Calculated properties

Calculations on LaCuSn [P63/mmc] (r2SCAN structure) with LAK + Boltzmann transport with a constant mean free path (remark: the same calculation in r2SCAN missed its lab check; the mean Hall coefficient's sign depends on the scattering that is assumed; so anisotropic that a polycrystal's value can lie far from the mean) yield an ordinary Hall coefficient for B ∥ a and ω<sub>cτ</sub> ≪ 1 at 295 K (R<sub>H</sub> < 0 for electrons) of -6.65 ×10⁻¹⁰ m³/C, a low-field ordinary Hall coefficient R<sub>H</sub> at 295 K for B ∥ c of -2.07 ×10⁻¹⁰ m³/C and an ordinary R<sub>H</sub> at 295 K (low-field limit, directional average, negative if electron-like) of -5.12 ×10⁻¹⁰ m³/C.
Calculations on ZrNiP2 [P4/nmm] (r2SCAN structure) with HSE06 + Boltzmann transport with a constant mean free path (remark: the same calculation in r2SCAN missed its lab check; a component's sign depends on the scattering that is assumed; so anisotropic that a polycrystal's value can lie far from the mean) yield an ordinary Hall coefficient for B ∥ a and ω<sub>cτ</sub> ≪ 1 at 295 K (R<sub>H</sub> < 0 for electrons) of -0.939 ×10⁻¹⁰ m³/C, a low-field ordinary Hall coefficient R<sub>H</sub> at 295 K for B ∥ c of -3.76 ×10⁻¹⁰ m³/C and an ordinary R<sub>H</sub> at 295 K (low-field limit, directional average, negative if electron-like) of -1.88 ×10⁻¹⁰ m³/C.
Calculations on Pt2Mo-type Ni<sub>2</sub>V (r2SCAN-optimized geometry with lattice parameters a < b < c) with HSE06 + Boltzmann transport with a constant relaxation time (remark: the same calculation in r2SCAN missed its lab check on Hall coefficients for a constant mean free path; a component's sign depends on the scattering that is assumed; so anisotropic that a polycrystal's value can lie far from the mean) yield an ordinary Hall coefficient for B ∥ a and ω<sub>cτ</sub> ≪ 1 at 295 K (R<sub>H</sub> < 0 for electrons) of 0.919 ×10⁻¹⁰ m³/C, an ordinary low-field Hall coefficient R<sub>H</sub> for B ∥ b at 295 K (negative for electrons) of -0.624 ×10⁻¹⁰ m³/C, a low-field ordinary Hall coefficient R<sub>H</sub> at 295 K for B ∥ c of 0.614 ×10⁻¹⁰ m³/C and an ordinary R<sub>H</sub> at 295 K (low-field limit, directional average, negative if electron-like) of 0.303 ×10⁻¹⁰ m³/C.
With LAK + Boltzmann transport with a constant relaxation time, we obtain for D024 HfPt3 [P63/mmc] (r2SCAN structure) (remark: the same calculation in r2SCAN missed its lab check on Hall coefficients for a constant mean free path; a component's sign depends on the scattering that is assumed) an ordinary Hall coefficient for B ∥ a and ω<sub>cτ</sub> ≪ 1 at 295 K (R<sub>H</sub> < 0 for electrons) of 19.9 ×10⁻¹⁰ m³/C, a low-field ordinary Hall coefficient R<sub>H</sub> at 295 K for B ∥ c of 87.6 ×10⁻¹⁰ m³/C and an ordinary R<sub>H</sub> at 295 K (low-field limit, directional average, negative if electron-like) of 42.5 ×10⁻¹⁰ m³/C.
Calculations on Ni2NbSn [Fm-3m] (r2SCAN structure) with PBEsol + Boltzmann transport with a constant relaxation time (remark: the same calculation in r2SCAN missed its lab check on Hall coefficients for a constant mean free path; the lattice has imaginary phonons at 295 K in one or more functionals) yield an ordinary R<sub>H</sub> (295 K, B → 0) of -3.04 ×10⁻¹⁰ m³/C.
With r2SCAN + Boltzmann transport with a constant mean free path, we obtain for Zn<sub>3</sub>La<sub>2</sub>Ge<sub>6</sub> [No. 63] (r2SCAN-relaxed structure, c < a < b) (remark: this method missed its lab check; the bands' parts of the mean Hall coefficient nearly cancel, so unequal scattering could change even its sign; so anisotropic that a polycrystal's value can lie far from the mean) an ordinary Hall coefficient for B ∥ a and ω<sub>cτ</sub> ≪ 1 at 295 K (R<sub>H</sub> < 0 for electrons) of -15.9 ×10⁻¹⁰ m³/C, an ordinary low-field Hall coefficient R<sub>H</sub> for B ∥ b at 295 K (negative for electrons) of 12.2 ×10⁻¹⁰ m³/C, a low-field ordinary Hall coefficient R<sub>H</sub> at 295 K for B ∥ c of -24.1 ×10⁻¹⁰ m³/C and an ordinary R<sub>H</sub> at 295 K (low-field limit, directional average, negative if electron-like) of -9.27 ×10⁻¹⁰ m³/C.
With PBEsol + Boltzmann transport with a constant relaxation time, we obtain for Be<sub>2</sub>Nb<sub>3</sub> [No. 127] (relaxed using the r2SCAN functional) (remark: the same calculation in r2SCAN missed its lab check on Hall coefficients for a constant mean free path) an ordinary Hall coefficient for B ∥ a and ω<sub>cτ</sub> ≪ 1 at 295 K (R<sub>H</sub> < 0 for electrons) of 1.52 ×10⁻¹⁰ m³/C, a low-field ordinary Hall coefficient R<sub>H</sub> at 295 K for B ∥ c of 2.24 ×10⁻¹⁰ m³/C and an ordinary R<sub>H</sub> at 295 K (low-field limit, directional average, negative if electron-like) of 1.76 ×10⁻¹⁰ m³/C.
With HSE06 + Boltzmann transport with a constant mean free path, we obtain for In<sub>2</sub>PtLi [No. 225] (relaxed using the r2SCAN functional) (remark: the same calculation in r2SCAN missed its lab check) an ordinary R<sub>H</sub> (295 K, B → 0) of 2.48 ×10⁻¹⁰ m³/C.